Crystal	Symmetry	Functional	Remark	Result
Ca4Nb2O9	P-3c1	r2SCAN	-	density ρ 4.04 g/cm^3; energy above the lowest-energy combination of other phases 11 meV/atom; cohesive energy 6.35 eV per atom
MgAl2S4 (magnesium thioaluminate)	R-3m	r²SCAN+rVV10	-	barrier height for layer gliding 1.57 meV/Å²; barrier height for layer gliding (at the higher-barrier gap where there are two) 1.57 meV/Å²
TlPt2S3	P-3m1	r²SCAN+rVV10	-	heat of formation -0.5 eV per atom
PuO2(SO4)	C2/c	r²SCAN+rVV10	the magnetic order is undecided	magnetization M 0.2 Bohr magnetons per atom